DFT results

formula, space group, case, functional, remark, result
reaction [Co(CH2N5)(H2O)5]⁺ + CH2N5⁻ ⇌ [Co(CH2N5)2(H2O)4] + H2O in water, -, "ligand, in any protonation state: 5-aminotetrazolate", PBE0-D3(BJ)/SMD//B3LYP-D4 with 12 explicit outer waters, the same calculation in ωB97M-V/SMD missed its lab check; the method's mean absolute error on like measurements is 2.2 log units, base-10 logarithm of the binding constant K at 25 °C -0.3
the gas-phase reaction Rh(acac)(C4H6) → Rh(C4H6) + acac, -, "C4H6: butadiene, acac: acetylacetonato", PBE0-D3(BJ), not checked against measurements, BDE_298 418.9 kJ mol⁻¹; reaction entropy at a temperature of 298 K and a pressure of 1 bar 223 J/(mol K)
amorphous phase of In-Ga-Zn-O with 1:1:2 cation stoichiometry, -, "O atom (bonded to 1 In and 2 Zn; 2.99 Å from the defect) at interstitial H (charge +1; as a hydroxyl; nearest metals Zn at 2.2 Å, Zn at 2.5 Å, In at 2.6 Å, In at 2.8 Å and In at 2.8 Å)", HSE06 on r2SCAN geometries, such values missed their lab check; a learned potential made the glass, C_Q(¹⁷O) 6.31 MHz
5-layer stack of WS2 in AbA CaC BcB CaC AcA stacking, -, "stacking written from the bottom layer up, anion sites capitalized", r2SCAN+rVV10, not checked against measurements, atom-averaged electrostatic potential of layer 2 minus that of layer 1 (counting from the bottom) 61.0 mV; interlayer electron transfer from layer 1 up to layer 2 -1.71 ×10¹² cm⁻²; atom-averaged electrostatic potential of layer 3 minus that of layer 2 (counting from the bottom) 55.2 mV; interlayer electron transfer from layer 2 up to layer 3 -1.72 ×10¹² cm⁻²; atom-averaged electrostatic potential of layer 4 minus that of layer 3 (counting from the bottom) -55.5 mV; interlayer electron transfer from layer 3 up to layer 4 1.72 ×10¹² cm⁻²
amorphous Ga-Zn oxide (Ga:Zn = 5:1), -, "Ga atom (neighbours O at 1.85, 1.88 and 1.89 Å; nearest metal Zn at 2.91 Å; 1.8 Å from the defect) with the most spin in its sphere at an O vacancy (charge +1; the missing O was bonded to 2 Ga and 2 Zn; nearest metals Ga at 1.8 Å, Zn at 2.0 Å, Zn at 2.2 Å, Ga at 2.3 Å and Ga at 3.2 Å)", LAK on r2SCAN geometries, not checked against measurements; a learned potential made the glass; the isotropic part lacks core polarization; this form is never the stable one in HSE06, A_iso(⁶⁹Ga) 2630 MHz; smallest-magnitude principal component of the ⁶⁹Ga HFC tensor 2561 MHz; ⁶⁹Ga HFC tensor principal value of intermediate magnitude 2566 MHz; ⁶⁹Ga hyperfine coupling Azz (largest-magnitude principal value) 2762 MHz
gaseous CCl2Br, -, name: bromodichloromethyl radical, binary-encounter-Bethe (BEB) theory on Hartree-Fock orbitals with an ωB97M-V threshold, not checked against measurements, total electron ionization cross section at 70 eV 11.5 Å²; total electron ionization cross section at 100 eV 11.0 Å²; total electron ionization cross section at 200 eV 8.52 Å²; total electron ionization cross section at 500 eV 4.89 Å²; total electron ionization cross section at 1000 eV 2.93 Å²
bare (100) face of TiN, -, "reaction [C2F3O2]* + MoO2Cl2 → Cl* + [C2F3O2]MoO2Cl* at a full inhibitor layer of CF3COOH (bound by CF3COOH → C2O2F3* + ½ H2; 5.6 per nm²), less one molecule per cell,, in-plane cell area 1.78 nm², pressure of the gas 10 Pa", transition-state theory on r2SCAN+rVV10, "not checked against measurements; an unconfirmed saddle; the product can fall back, so it assumes a further step that takes 1 s; with estimated vibrations", "log10 of the net rate per site in s⁻¹ at 250 °C, for this reaction in the absence of competing ones -25.9; log10 of the net rate per site in s⁻¹ at 400 °C, for this reaction in the absence of competing ones -20.3; log10 of the net rate per site in s⁻¹ at 550 °C, for this reaction in the absence of competing ones -19.0"
silicon (100)-(2×1) with a single hydrogen on each dimer atom, -, "etch step Cl2(g) → Cl (on a further Si) + Cl (on the site's own Si and its neighbour Si), with the surface's Si-Si (the named bond) parted (the first reaction of Cl2 near the Si-Si dimer bond of (*Si)2(*SiH)SiCl), 1.18 nm² slab cell", RPBE//r2SCAN+rVV10, not checked against measurements, E_ads before reaction (negative = bound) 0.12 eV; reaction energy from the separated reactants to the product -0.67 eV
"e + GeCl2(OH)2 → OH + GeCl2(OH)+ + 2e (dissociative ionization, gas phase)", -, -, PBE0-D3(BJ)//ωB97X-D3(BJ), not checked against measurements, "Eth (thermochemical, 0 K) 12.36 eV"
tetragonal polymorph of HfO2 (P42/nmc) with titanium replacing 18.8% of the host cations, -, "fully relaxed Hf26Ti6O64 supercell, one special quasi-random structure", DFT-r2SCAN, "not checked against measurements; the tetragonal cell is distorted, and is tetragonal only on average; the cell is held, and may deform if free", direction-averaged optical permittivity 4.91
the gas-phase reaction HfEt2 → HfEt + Et, -, -, a collision-limit estimate on r2SCAN-D4//PBE0-D3(BJ), not checked against measurements, "log10 k∞ (s⁻¹), upper bound, 200 °C -10.8; log10 k∞ (s⁻¹), upper bound, 300 °C -5.6; log10 k∞ (s⁻¹), upper bound, 400 °C -1.9"
HfO2 (polar orthorhombic Pca2₁) doped with Sr on 6.25% of the cation sublattice and charge-balanced by vacancies on 3.12% of O sites, -, "(111) film, in-plane biaxial strain +2%, a single quasi-random Hf30Sr2O62 configuration", r2SCAN+rVV10, the polar phase is strongly distorted, mean net Bader charge of Sr 1.60 e; mean net Bader charge of Hf 2.72 e; mean net Bader charge of O -1.37 e
Ir at an Ru site in a-Ru72B28, -, unweighted average over sites, DFT-r2SCAN, a learned potential made the glass, Bader charge of Ir -0.43 e; V_Bader(Ir) 15.4 Å3; magnetic moment per Ir atom 0.0 μB; shortest interatomic distance from Ir 2.16 angstrom
GaAs, F-43m, in hydrostatic tension, DFT-PBEsol, -, negative pressure −P at an average linear strain of 12% 10.4 GPa; negative pressure −P at an average linear strain of 14% 10.6 GPa; negative pressure −P at an average linear strain of 16% 10.6 GPa; negative pressure −P at an average linear strain of 18% 10.4 GPa
amorphous phase of In-Ga-Zn-O with 1:3:2 cation stoichiometry, -, "O atom (bonded to 1 In and 3 Zn; 3.01 Å from the defect) at an O vacancy holding two H (charge 0; as two H on metals; the missing O was bonded to 2 Ga and 1 Zn; nearest metals Ga at 1.7 Å, Zn at 2.0 Å, Ga at 2.0 Å, Ga at 3.1 Å and In at 3.4 Å)", HSE06 on r2SCAN geometries, such values missed their lab check; a learned potential made the glass, C_Q(¹⁷O) 2.39 MHz
amorphous SiO2 with 2.1 OSiMe3 and 2.1 OH per nm², -, "recoil ejection of H from the surface, single trajectory, topmost H bonded to 1 surface C atom and given 4.964 eV of kinetic energy along the outward normal, 1.45 nm² supercell, T = 0 K", r2SCAN molecular dynamics, a learned potential made the glass, site-projected magnetic moment of the H (atomic spheres) at 1.86 fs 0.00 μB; site-projected magnetic moment of the H (atomic spheres) at 4.44 fs 0.00 μB; site-projected magnetic moment of the H (atomic spheres) at 8.74 fs 0.32 μB; site-projected magnetic moment of the H (atomic spheres) at 20 fs 0.37 μB; site-projected magnetic moment of the H (atomic spheres) at 42.08 fs 0.38 μB